## Ag3CuIn (space group Pnma)
hybrid DFT (HSE06) results
calculated band-gap energy: 0.00 eV

## tetragonal Ti4TaN4 (titanium tantalum nitride) (space group I4/m), (100) surface plane, 10.0 Å film
GAM results
calculated band-gap energy: 0.00 eV

## YbPdBi (space group F-43m), (110) surface, 11.7 Å film
HSE03 results
calculated band-gap energy: 0.00 eV

## Cs2GeSeTe (space group P21/m), (010) surface, 8.8 Å film
MGGAC results
calculated band-gap energy: 1.57 eV

## ScTe4, (100) film, about 13 Å thick
hybrid DFT (HSE06) results
calculated band-gap energy: 0.49 eV

## triclinic ordered In0.5Ga0.5BAs2 (010) surface (space group P1), 9.2 Å film
HISS results
calculated band-gap energy: 1.37 eV

## tetragonal CaHfIr intermetallic (space group P4/nmm), (100) surface plane, 6.7 Å film
hybrid DFT (HSE06) results
calculated band-gap energy: 0.00 eV

## tetragonal LaAgOSe (100) surface (space group P4/nmm), 10.2 Å film
hybrid DFT (HSE06) results
calculated band-gap energy: 1.62 eV

## ZrS2 (zirconium sulfide), film, in (001) orientation,, about 13 Å thick
DFT (PBEsol) results
calculated band-gap energy: 0.40 eV

## trigonal La3Pd6Zn2Al intermetallic (space group P-3m1), (10-10) surface plane, 14.7 Å film
hybrid DFT (HSE06) results
calculated band-gap energy: 0.00 eV

## hexagonal LaAu2In intermetallic (space group P63/mmc), (11-20) surface plane, 12.0 Å film
AM05 results
calculated band-gap energy: 0.00 eV

## orthorhombic ZrAg4 intermetallic (space group Immm), (001) surface plane, 7.3 Å film
vdW-DF-cx results
calculated band-gap energy: 0.00 eV

## rhombohedral LiNiH3 (lithium nickel hydride) (space group R-3m)
hybrid DFT (HSE06) results
calculated band-gap energy: 0.00 eV

## tetragonal In2SnSe (indium tin selenide) (space group I-42d), (110) surface plane, 6.7 Å film
DFT (PBEsol) results
calculated band-gap energy: 0.00 eV

## AlB2N2P (space group I-4m2), (100) surface, 8.9 Å film
r2SCAN+D3(BJ)-ATM results
calculated band-gap energy: 0.78 eV

## tetragonal Y5RhPd4 intermetallic (space group P4/mmm), (110) surface plane, 9.8 Å film
DFT (PBEsol) results
calculated band-gap energy: 0.00 eV

## tetragonal Fe5WSi4 (iron tungsten silicide) (space group P4/mmm), (110) surface plane, 7.7 Å film
DFT (PBEsol) results
calculated band-gap energy: 0.00 eV

## Cd2HgSSe2 (space group Cmc21), (100) surface, 12.8 Å film
HISS+SOC results
calculated band-gap energy: 2.10 eV

## hexagonal MnSe (manganese selenide) (space group P63/mmc)
hybrid DFT (HSE06) results
remark: not the ground state
calculated band-gap energy: 0.00 eV
expt.: MnSe (NaCl type, Fm-3m): band gap = 2.5 eV

## rhombohedral Hf2AlN (hafnium aluminum nitride) (space group R-3m)
SOGGA results
calculated band-gap energy: 0.00 eV

## tetragonal Sc2ZrPd intermetallic (space group P4/mmm), (110) surface plane, 4.6 Å film
r2SCAN+SOC results
calculated band-gap energy: 0.00 eV

## monoclinic Al2Si2O7 (space group P21/c)
N12-SX results
calculated band-gap energy: 7.59 eV

## monoclinic ordered Hf0.5Ti0.5Se2 (space group Pc)
sX-LDA results
calculated band-gap energy: 0.77 eV

## cubic ZrAu2Al intermetallic (space group Fm-3m)
hybrid DFT (HSE06) results
calculated band-gap energy: 0.00 eV

## monoclinic ordered Pt3Si0.5Ge0.5 (space group Cm)
r2SCAN+rVV10 results
calculated band-gap energy: 0.00 eV

## GeSi2O6 (space group C2/c), (001) surface, 9.0 Å film
hybrid DFT (HSE06) results
calculated band-gap energy: 4.15 eV

## B2 NiAl (space group Pm-3m)
hybrid DFT (HSE06) results
calculated band-gap energy: 0.00 eV
expt.: band gap = 0 eV (CsCl structure, metallic, no gap)

## trigonal Hf3C2N (10-10) surface (space group P-3m1), 5.6 Å film
hybrid DFT (HSE06) results
calculated band-gap energy: 0.00 eV

## rhombohedral Ti6GaC (titanium gallium carbide) (space group R-3), (11-20) surface plane, 7.7 Å film
DFT (LDA) results
calculated band-gap energy: 0.00 eV

## rhombohedral CoI3 (cobalt iodide) (space group R-3)
HSE12s+SOC results
calculated band-gap energy: 1.41 eV

## RuB (space group I41md), (110) surface, 7.0 Å film
DFT (PBEsol) results
calculated band-gap energy: 0.00 eV

## tetragonal Nb2RhCo2 intermetallic (space group P4/mbm), (100) surface plane, 6.7 Å film
HSEsol results
calculated band-gap energy: 0.00 eV